Computed values

When Mn2Br3F (space group C2/m, no. 12) is calculated with r²SCAN+U+rVV10, the heat of formation is -1.63 eV/atom. When the (001) surface plane of MoCr2MnAl2 (space group P4mm, no. 99) (outermost layer Al, subsurface Mn and, on the other side, outermost layer Cr, subsurface Cr and Al) is calculated with r2SCAN, the mean surface energy γ is 1.89 J/m2 and the mean direction-averaged surface stress (tensile positive) is 1.7 N/m. We ran r2SCAN on the (0001) surface plane of Mg2AuAl (space group P63/mmc, no. 194) (outermost layer Mg, subsurface AuAl) and found that its E_vac − EF is 2.51 eV. When the (101) surface plane of Zn2OS (space group I-42d, no. 122) (outermost layer half a plane of Zn, subsurface S) is calculated with r2SCAN, the outward shift δz of outer Zn atoms with respect to mid-slab is -0.54 Å. When the (001) surface of KSi2P3 (space group C2/c) (ending in P over K, from the bulk band edges) is calculated with r2SCAN, the electron affinity χ is 3.26 eV. When a self-trapped hole (STH) in P4ON6 (space group Pnnm, no. 58) is calculated with r2SCAN, the E_trap is 0.50 eV, the energy level above the valence band maximum is 1.16 eV, the lattice deformation energy is 0.66 eV and the activation energy for hopping is 0.16 eV. When a neutral Nb vacancy in Nb2CS MAX phase (at the Nb-rich extreme) is calculated with r2SCAN, the formation energy before relaxation is 1.75 eV and the change in total magnetization is 0.0 μB. We ran HSE06 on the (001) surface plane of BeZnSi2As4 (space group I-4, no. 82) (outermost layer half a plane of As, subsurface ZnSi, from the bulk band edges) and found that its ionization potential is 5.67 eV. When Zr substituting for Pr in PrErH2Cl4 (space group P-6m2, no. 187) (μi fixed by the host's decomposition phases) is calculated with r²SCAN+rVV10 with HSE06 band edges, the E_f(q = +1, EF = E_VBM) is -1.43 eV, the E_f(q = 0, EF = E_VBM) is 2.16 eV and the E_f(q = -1, EF = E_VBM) is 7.15 eV. We ran r2SCAN on the (101) surface plane of chalcopyrite magnesium silicon arsenide (outermost layer half a plane of As, subsurface Mg, from the bulk band edges) and found that its electron affinity χ is 3.27 eV. We ran HSE06 on the (010) surface plane of CsNaMoO4·2H2O (space group P212121, no. 19) (outermost layer half a plane of O, subsurface H, half a plane of O and MoOH, from the bulk band edges) and found that its ionization potential is 7.80 eV. When KSc2F7 (space group Cmmm, no. 65) is calculated with r2SCAN, the calculated energy band gap is 6.55 eV. When a W–H defect pair (W_Mo–H_i) in molybdenite (molybdenum disulfide) (space group P63/mmc, no. 194) is calculated with HSE06, the total magnetization for charge state q = +1 is 0 μB, the total magnetization for charge state q = 0 is 1 μB and the total magnetization for charge state q = -1 is 0 μB. When a Sn–Zn defect pair (Sn_In–Zn_In) in bixbyite indium oxide (space group Ia-3, no. 206) is calculated with HSE06, the (+/0) CTL above the VBM is 0.50 eV and the (+/0) CTL below the CBM is 2.10 eV. When zero-dimensional perovskite tetracesium lead hexabromide (space group R-3c, no. 167) is calculated with r²SCAN+rVV10, the energy above the convex hull is 0.0 meV per atom, the cohesive energy is 3.18 eV/atom, the ρ is 4.40 g/cm3 and the DFT+SOC formation energy is -1.777 eV/atom. We ran HSE06 on the (110) surface plane of ordered InSb0.5P0.5 (space group I-42d, no. 122) (outermost layer In, subsurface SbP, from the bulk band edges) and found that its electron affinity χ is 4.34 eV.